Calculated properties

TaMoS4 [Pmmn], sheet, 2 layers by DFT (PBE) -> mean density of states in a window of roughly ±0.2 eV centred on EF 0.439 states/eV per atom
W [Im-3m], (110) surface, 11.3 Å film by PET-MAD-S 1.6 (machine-learned potential) -> specific surface energy 3.52 J/m2; vs measured: W (Im-3m): mean surface energy = 2.9 J/m² (crystal-vapor)
L12 Ni3Pt by DFT (PBEsol) -> net spin moment 0.59 μB per atom; vs measured: saturation moment per atom = 0.415 μB (Cu3Au type, 0 K, ordered state)
HfSiC2 [R3m], (11-20) surface, 9.9 Å film by DFT (PBE) -> specific surface energy 1.34 J/m2
Pt3Au [Pm-3m] by CHGNet 0.3.0 (machine-learned potential) -> ΔH_mix from the Fm-3m end members Pt and Au 33.02 meV per atom
TaWMo [Fmm2], (1 0 0)-oriented surface, 7.9 Å film by DFT (r2SCAN) (remark: doubtful: it includes the strain energy of another functional's geometry) -> specific surface energy 3.75 J/m2
2H-copper indium oxide, (11-20)-oriented surface, 8.3 Å film by DFT-LDA -> E_vac − E_CBM 4.75 eV
In2PSb [P-4m2], neutral P-on-In antisite (next to 4 P), 32-atom cell by DFT (r2SCAN) -> calculated energy of the lowest unoccupied state relative to the highest occupied state 0.000 eV